* B4 Ca1 S7 [Pmn21, no. 31], native S interstitial: r2SCAN with HSE06 band edges (+1/+2) CTL above the VBM 0.67 eV, (+1/+2) CTL below the CBM 3.10 eV, (0/+1) CTL above the VBM 1.18 eV, (0/+1) CTL below the CBM 2.60 eV, (-2/0) CTL above the VBM 3.60 eV, (-2/0) CTL below the CBM 0.17 eV
* Pb2ZrTiO6 [R3m], Ce on Pb's site, site 3a at 0 0 0.5: r2SCAN with HSE06 band edges (remark: further charges may be stable) unpaired electron number in the q = +2 state 0.00, unpaired electron number in the q = +1 state 1
* (0 0 1) Rb2UO2Cl4·2H2O surface [P-1, no. 2], terminated by H (out of ClH), with OH, Cl (out of ClH) and Rb beneath: r2SCAN surface formation energy 0.19 J/m^2
* ordered In0.75Al0.25Sb [I-42m, no. 121], In vacancy, lattice site 2a (0 0 0), growth environment most favourable for its incorporation: r2SCAN+rVV10 with HSE06 band edges defect formation energy of the +1 charge state for E_F at the valence band edge 2.13 eV, defect formation energy of the 0 charge state for E_F at the valence band edge 2.80 eV, defect formation energy of the -1 charge state for E_F at the valence band edge 3.10 eV, defect formation energy of the -3 charge state for E_F at the valence band edge 3.62 eV
* Sr2YAlS5 [Cmc21], (010) surface, ending in S over S, from the bulk band edges: r2SCAN electron affinity (EA) 4.38 eV
* AgInxAl1−xTe2 (x = 0.35) [I-42d, no. 122], chemically disordered alloy: HSE06 theoretical band gap 1.64 eV
* (0 0 1) tetragonal Ru2Ge3 surface, terminated by half a plane of RuGe2, with Ru beneath: r2SCAN direction-averaged surface stress (tensile positive) 0.5 N/m
* Td-tantalum iridium telluride, Al as a dilute alloying solute: r2SCAN+rVV10 (remark: it replaces Ta; with a chemical potential of -1.34 eV for the replaced atom) dissolution energy from the elemental solute -0.45 eV
* (1 1 0) Fe4 Sn1 Ti1 surface [F-43m, no. 216], terminated by half a plane of Fe, with TiFe2Sn beneath: r2SCAN direction-averaged surface stress (tensile positive) 1.1 N/m
* LaInGeS4 [P21], Al on Ge's site: HSE06 (remark: further charges may be stable) (-1/+1) CTL above the VBM 0.51 eV, (-1/+1) CTL below the CBM 1.66 eV
* Hf1 S4 V1 [C2/m, no. 12]: r2SCAN+rVV10 monolayer work function 6.25 eV, net magnetic moment of the monolayer 1 μB per formula unit, layer thickness between outermost atomic planes 2.93 Å, monolayer strain on release from the crystal 0.0 %, interlayer distance in the bulk crystal 5.80 Å
* (01-12) Al2 Ba1 O7 Sb2 surface [R32, no. 155], SbO-terminated, with O beneath, from the bulk band edges: HSE06 electron affinity (EA) 2.11 eV
* ordered Mg0.5Zn0.5Se [Cm, no. 8], Zn vacancy, lattice site 2a (0.75 0 0.25), growth environment most favourable for its incorporation: r2SCAN+rVV10 with HSE06 band edges formation energy with the Fermi level at midgap 1.51 eV
* beta-Cu2V2O7 [C2/c], (11-1) surface, ending in CuO3 over CuO: r2SCAN theoretical electronic band gap of the surface 0.84 eV
* scheelite-type calcium tungsten oxide, La-for-Ca substitution: r2SCAN with HSE06 band edges (remark: further charges may be stable) (0/+1) CTL above the VBM 4.46 eV, (0/+1) CTL below the CBM 1.23 eV
* C1 N4 Si2 [Aea2, no. 41], interstitial Ti: DD-RSH-CAM emission FWHM at 300 K for hole capture in charge state +1 1.01 eV
* (10-11) shandite-type Ni3Tl2S2 surface, terminated by half a plane of NiTl, with S beneath: r2SCAN outward relaxation of surface Ni atoms relative to the slab center -0.55 Å, outward relaxation of surface Tl atoms relative to the slab center -0.11 Å
* Ba3 Nb2 O18 P4 [P-1, no. 2], F-for-O substitution, 2i site at (0.23, 0.57, 0.6): r2SCAN with HSE06 band edges (0/+1) CTL above the VBM 3.47 eV, (0/+1) CTL below the CBM 1.43 eV
* K3AlAs2 [P-1], Se on As's site, site 2i at 0.13 0.91 0.54, in the growth that favours it most: r2SCAN+rVV10 with HSE06 band edges defect formation energy of the +1 charge state for E_F at the valence band edge -0.30 eV, defect formation energy of the 0 charge state for E_F at the valence band edge 0.82 eV, defect formation energy of the -1 charge state for E_F at the valence band edge 2.31 eV
* Sc0.5In0.5NbO4 [P2/c], random alloy: HSE06 E_c(k ≈ (0.04, 0.5, −0.13)) − E_VBM 5.05 eV, E_c(k ≈ (0.16, 0, 0.49)) − E_VBM 5.09 eV, E_c(k ≈ (0.07, 0, −0.35)) − E_VBM 5.11 eV, E_c(k ≈ (0.23, 0, −0.4)) − E_VBM 5.17 eV, gap from the valence-band maximum to the Γ-point conduction-band edge 5.22 eV, E_c(k ≈ (0, 0.5, 0.33)) − E_VBM 5.22 eV
* (4 0 -1) Nb2 Pd1 Se6 surface [C2/m, no. 12], Se-terminated, with Se, Nb, Se and Pd beneath: r2SCAN+rVV10 surface formation energy 0.32 J/m^2
* (1 0 0) Co1 Ga1 Ho1 surface [Pnma, no. 62], Ho-terminated, with Co beneath: r2SCAN (remark: 4f moments left out) sphere-integrated magnetic moment of the topmost cobalt atoms 1.37 Bohr magnetons
* (01-12) Ag2 Cr3 Ni1 Se8 surface [R-3m, no. 166], Ag-terminated, with 2 Se beneath: r2SCAN work function φ 5.28 eV
* Ni2 P2 Sr1 [I4/mmm, no. 139], Al as a dilute alloying solute: r2SCAN (remark: it replaces Ni; with a chemical potential of -0.71 eV for the replaced atom) dissolution energy from the elemental solute -0.46 eV
* (1 0 0) ordered GaSb0.25As0.75 surface [P-43m, no. 215], terminated by half a plane of As, with 2 Ga beneath: r2SCAN+rVV10 direction-averaged surface stress (tensile positive) 1.0 N/m
* (0 0 1) C5 Nb1 Zr5 surface [C2/m, no. 12], Zr-terminated, with ZrC beneath: r2SCAN work function φ 2.70 eV
* AlP1−xNx (x = 0.077) [F-43m, no. 216], chemically disordered alloy: r2SCAN E_mix 57.9 meV per atom, regular-solution interaction parameter 1.632 eV per shared site, mass per unit volume 2.41 g/cc, volume expansion relative to Vegard's rule -0.5 %
* Ag2CdSnSe3S [Cm], N on Se's site, site 4b at 0.12 0.24 0.74: r2SCAN+rVV10 with HSE06 band edges (remark: further charges may be stable) unpaired electron number in the q = 0 state 1, unpaired electron number in the q = -1 state 0.00
* B2 F2 O3 Sn1 [P31m, no. 157], Be-for-B substitution: r2SCAN+rVV10 with HSE06 band edges (remark: further charges may be stable) (-1/0) CTL above the VBM 1.40 eV, (-1/0) CTL below the CBM 4.41 eV
* (1 1 3) Ag2 Cd1 Se2 Si1 Te2 surface [Fmm2, no. 42], Ag-terminated, with Se beneath and, on the other side, Te-terminated, with Si beneath: r2SCAN+rVV10 mean surface energy γ 0.40 J/m^2, average tensile surface stress (τ_11 + τ_22)/2 0.5 N/m
* SrVO2(SeO3)F [Pbca], F on O's site, site 8c at 0.05 0.02 0.37: r2SCAN with HSE06 band edges unpaired electron number in the q = +1 state 0.00, unpaired electron number in the q = 0 state 1
* magnesium diselenite [Pbcn, no. 60], native Mg interstitial: r2SCAN with HSE06 band edges (remark: further charges may be stable) zero-phonon line energy E_ZPL for capture of an electron by the defect with charge +1 2.36 eV, Franck–Condon relaxation energy on electron trapping by the +1 charge state 1.25 eV, average vibrational quantum for electron capture by a centre of charge +1 56 meV, HR factor S, lower limit (e⁻ capture, charge state +1) 22.3, configuration-coordinate crossing-point barrier for electron capture by the +1 charge state 0.25 eV, emission peak energy for radiative electron capture in charge state +1 1.11 eV